DFT results

When Hf7Mo (space group P4/mmm) is calculated with DFT-PBEsol, the lowest zone-centre optic mode frequency (negative when imaginary) is 36.73 cm⁻¹.
We ran HISS on Ta8N (space group P42/mnm) and found that its calculated energy band gap is 0.00 eV.
We ran DFT-PBEsol on In3Al2B3P8 (space group P222) (-1% biaxial strain in the (010) plane) and found that its directionally averaged hole effective mass (harmonic mean) is 0.234 m_e, its ΔE vs. the undeformed cell is 1.831 meV/atom and its average in-plane normal stress (+ tensile, − compressive) is -1.569 GPa.
When CsBrF2 (space group R-3m) is calculated with WC (remark: doubtful), the directionally averaged hole effective mass (harmonic mean) is 3.558 m_e.
When Sr3FeNb2O9 (space group P-3m1) is calculated with DFT-r2SCAN, the formation energy is -2.98 eV per atom.
When BaNbP2 (space group R-3m) is calculated with DFT-PBEsol, the mean density of states in a window of roughly ±0.2 eV centred on E_F is 0.599 states/eV per atom, the mean Fermi velocity ⟨v_F⟩ is 3.760 10⁵ m/s, the Voigt–Reuss–Hill shear modulus is 53.01 GPa, the Young's modulus (Voigt–Reuss–Hill average) is 132.8 GPa, the C11 is 145.8 GPa and the C12 is 40.47 GPa.
We ran DFT-HSE06 on Cd2SnMg2Se5 (space group I4mm) and found that its calculated energy band gap is 0.00 eV.
We ran SOGGA on Cu2SiTe4 (space group I-42m) and found that its formation energy is 0.01 eV per atom.